DFT results

Within r²SCAN+rVV10, the (03-1) surface of CNS2F5 (P-1) is found to have an E_surf of 0.12 J/m2.
the (102) MgIr2Al surface (#123) was studied in DFT-r2SCAN, where its E_surf equals 2.33 J/m2.
The (001) surface of BaTi6Tc4Bi2 (P4/mmm) was studied in DFT-r2SCAN, where its E_surf equals 0.61 J/m2.
the (100) Pt3PbSb2 surface (#63) was studied in DFT-r2SCAN, where its E_surf equals 0.72 J/m2.
Within DFT (LDA), the (112) surface of MoC (I41md) is found to have an E_surf of 3.98 J/m2.
The (01-18) surface of YAg2SnTe4 (R-3m) was studied in DFT-r2SCAN, where its E_surf equals 0.34 J/m2.
The (02-21) surface of Mg2Cu3Ga (R-3m) was studied in DFT-r2SCAN, where its E_surf equals 1.39 J/m2.
the (10-17) Mg10Sb2Te7 surface (#166) was studied in r²SCAN+rVV10, where its E_surf equals 0.56 J/m2.